GGA-PBEsol predicts that a molybdenum-on-vanadium substitution (Mo_V) in TiAl3-type VPd3 (Mo doping level: 20%) has a density of states within about 0.4 eV of the Fermi level of 0.860 states/eV per atom, a spin polarisation near the Fermi level of 19.81 %, a net spin moment of the cell of 2.247 μB and a largest spin moment on one atom of 0.571 μB.
optB88-vdW gives a neutral germanium-on-selenium antisite (Ge_Se) (3-fold site) in tetragonal Pd4GeSe8 (space group I-4m2, #119) (periodic cell with 26 atoms) a density of states within about 0.4 eV of the Fermi level of 0.480 states/eV per atom.
vdW-DF2 gives a neutral phosphorus vacancy (V_P) in tetragonal LaIrSiP (space group P4/nmm, #129) (periodic cell with 32 atoms) a density of states within about 0.4 eV of the Fermi level of 0.376 states/eV per atom.
HSE03 gives a copper-on-nickel substitution (Cu_Ni) in cubic ScRhNi4 (space group F-43m, #216) (1/16 substitution) (remark: doubtful: the cells may be in different spin or electronic states, so their differences needn't come from the stated change) a density of states within about 0.4 eV of the Fermi level of 0.479 states/eV per atom, a spin polarisation near the Fermi level of -48.31 %, a net spin moment of the cell of 11.92 μB and a largest spin moment on one atom of 0.885 μB.
LDA gives TiCuAl5 (space group R3m) a density of states within about 0.4 eV of the Fermi level of 0.587 states/eV per atom.
r²SCAN predicts that a tantalum-on-zirconium substitution (Ta_Zr) in hexagonal Hf3Zr2Ge3 (space group P6_3/mcm, #193) (1/8 substitution) has a density of states within about 0.4 eV of the Fermi level of 0.465 states/eV per atom.
r²SCAN gives rhombohedral TiMo5Al2 (space group R-3m, #166) a density of states within about 0.4 eV of the Fermi level of 1.075 states/eV per atom.
HSE gives tetragonal BaPt2Al2 (space group I4/mmm, #139) a density of states within about 0.4 eV of the Fermi level of 0.392 states/eV per atom.
r²SCAN gives a neutral germanium-on-silicon antisite (Ge_Si) (site 3 of 7) in monoclinic Si7C3Ge4 (space group Cm, #8) (periodic cell with 42 atoms) a density of states within about 0.4 eV of the Fermi level of 0.073 states/eV per atom.
GGA-PBEsol gives a neutral tin-on-copper antisite (Sn_Cu) (next to 1 Au, 2 Cu and 5 Sn) in monoclinic AuCu6Sn5 (space group Pm, #6) (periodic cell with 24 atoms) a density of states within about 0.4 eV of the Fermi level of 0.339 states/eV per atom.
r2SCAN+SOC predicts that a neutral H interstitial in SrYGa (space group P4/nmm) (24-atom cell) (remark: doubtful: the cells may differ in a second way, such as a distortion that only some of them made, so their differences needn't come from the stated change) has a density of states within about 0.4 eV of the Fermi level of 0.450 states/eV per atom.
r2SCAN+rVV10 gives hexagonal Y2Co12P7 (space group P-6, #174) a density of states within about 0.4 eV of the Fermi level of 0.425 states/eV per atom, a spin polarisation near the Fermi level of 12.25 % and a largest spin moment on one atom of 1.447 μB.
HISS predicts that a silicon-on-germanium substitution (Si_Ge) in rhombohedral Y2Rh3Ge (space group R-3m, #166) (1/4 substitution) has a density of states within about 0.4 eV of the Fermi level of 0.375 states/eV per atom.
r²SCAN predicts that a neutral fluorine vacancy (V_F) in trigonal Rb2OsF6 (space group P-3m1, #164) (periodic cell with 27 atoms) (remark: doubtful: the cells may differ in a second way, such as a distortion that only some of them made, so their differences needn't come from the stated change) has a density of states within about 0.4 eV of the Fermi level of 0.164 states/eV per atom.
LDA gives a neutral molybdenum vacancy (V_Mo) (14-fold site) in tetragonal Nb3WMo4 (space group P4/mmm, #123) (periodic cell with 32 atoms) a density of states within about 0.4 eV of the Fermi level of 0.710 states/eV per atom.
GGA-PBEsol gives a neutral silicon vacancy (V_Si) in monoclinic Ti8PdSi2Sb4 (space group C2, #5) (periodic cell with 30 atoms) (remark: doubtful: it relaxed to a cell whose proportions differ from the given one's by over 8%) a density of states within about 0.4 eV of the Fermi level of 1.015 states/eV per atom.
GGA-PBEsol predicts that cubic copper cobaltite (space group Fd-3m, #227) has a density of states within about 0.4 eV of the Fermi level of 0.789 states/eV per atom, a spin polarisation near the Fermi level of -32.99 % and a largest spin moment on one atom of 0.259 μB.
HSE gives trigonal Co2In3 (space group P-3m1, #164) a density of states within about 0.4 eV of the Fermi level of 0.364 states/eV per atom, a spin polarisation near the Fermi level of -40.39 % and a largest spin moment on one atom of 1.785 μB.
r²SCAN predicts that Sc4TiMnNi6 (space group P-3m1) has a density of states within about 0.4 eV of the Fermi level of 0.764 states/eV per atom, a spin polarisation near the Fermi level of -5.38 % and a largest spin moment on one atom of 3.531 μB.
r2SCAN+rVV10 gives Ta2CoAl3 (space group P63/mmc) a density of states within about 0.4 eV of the Fermi level of 0.668 states/eV per atom.
SCAN+rVV10 gives Zr substituting for Ti in TiAl7 (space group P2/m) (1 in 4) a density of states within about 0.4 eV of the Fermi level of 0.432 states/eV per atom.
r²SCAN gives a niobium-on-hafnium substitution (Nb_Hf) in monoclinic HfRu2FeC (space group P2/m, #10) (1/6 substitution) a density of states within about 0.4 eV of the Fermi level of 0.434 states/eV per atom.
GGA-PBEsol gives hexagonal Sr2RuGa3 (space group P6_3/mmc, #194) a density of states within about 0.4 eV of the Fermi level of 0.573 states/eV per atom, a shear modulus (Hill average) of 39.39 GPa, a Young's modulus (Hill average) of 97.03 GPa, an elastic constant C11 of 89.50 GPa, an elastic constant C12 of 26.77 GPa and an elastic constant C13 of 44.80 GPa.
GGA-PBEsol predicts that rhombohedral Li2NiO6I (space group R3, #146) has a density of states within about 0.4 eV of the Fermi level of 0.291 states/eV per atom, a spin polarisation near the Fermi level of 58.11 % and a largest spin moment on one atom of 0.678 μB.
HSE gives a tungsten-on-molybdenum substitution (W_Mo) in tetragonal TiMoAl4 (space group I-4m2, #119) (1/4 substitution) a density of states within about 0.4 eV of the Fermi level of 0.366 states/eV per atom.
r2SCAN+rVV10 gives Mg2FeCo3 (space group R-3m) a density of states within about 0.4 eV of the Fermi level of 0.636 states/eV per atom, a spin polarisation near the Fermi level of -50.24 % and a largest spin moment on one atom of 2.817 μB.
HSE predicts that cubic V3P (space group Pm-3n, #223) (remark: doubtful: the average over energy may be far from the value at the Fermi level itself, and can even change the other way) has a density of states within about 0.4 eV of the Fermi level of 0.411 states/eV per atom.
WC gives monoclinic Ru2Co2NiSi10 (space group C2/m, #12) a density of states within about 0.4 eV of the Fermi level of 0.294 states/eV per atom.
r²SCAN predicts that a phosphorus-on-nitrogen substitution (P_N) (site 3 of 4) in trigonal NbW4CN4 (space group P3m1, #156) (P doping level: 8.33%) has a density of states within about 0.4 eV of the Fermi level of 0.388 states/eV per atom.
r2SCAN-L predicts that an iodine-on-selenium substitution (I_Se) in rhombohedral Sb3Se2 (space group R-3m, #166) (1/14 substitution) has a density of states within about 0.4 eV of the Fermi level of 0.479 states/eV per atom.
r²SCAN predicts that a niobium-on-indium substitution (Nb_In) in D019 Ti3In (space group P6_3/mmc, #194) (1/6 substitution) has a density of states within about 0.4 eV of the Fermi level of 1.120 states/eV per atom.
BEEF-vdW predicts that orthorhombic NiCu3Al4 (space group Cmmm, #65) has a density of states within about 0.4 eV of the Fermi level of 0.203 states/eV per atom.